DFT results

Task: estimate the rev-vdW-DF2 result for hydrogen interstitial in the subsurface region of ScSi(010) (Sc-terminated) (axes c < a < b, the most weakly bound atom of an adsorbed layer of 10.3 H atoms/nm² (6 per cell), with the others left on the surface, most stable site up to 2.15 Å deep) (remark: this method missed its lab check on pure metals).
Answer: E − E(H on surface) 0.57 eV

Q: What does BEEF-vdW on rescaled rev-vdW-DF2 geometries give for subsurface interstitial H under the Ru(10-10) surface (the most weakly bound atom of an adsorbed layer of 14.4 H atoms/nm² (10 per cell), with the others left on the surface, most stable site up to 2.15 Å deep) (remark: the same calculation in rev-vdW-DF2 missed its lab check on pure metals)?
A: The E − E(H on surface) is 0.74 eV.

Task: estimate the RPBE on rescaled rev-vdW-DF2 geometries result for subsurface H_i in Mo(111) (8 H adatoms per cell (15.5 nm⁻²), the most weakly bound one moved to its preferred site between 2.15 and 4.3 Å deep while the rest remain adsorbed) (remark: the same calculation in rev-vdW-DF2 missed its lab check on pure metals).
Answer: E − E(H on surface) 0.80 eV

Q: What does RPBE on rescaled rev-vdW-DF2 geometries give for hydrogen interstitial in the subsurface region of Al3Ti(110) (Al-terminated) (7 H* per cell, areal density 10.0 nm⁻², weakest-binding one moved to its minimum-energy site in the first 2.15 Å under the surface, other H* staying adsorbed) (remark: the same calculation in rev-vdW-DF2 missed its lab check on pure metals)?
A: The E − E(H on surface) is 0.32 eV.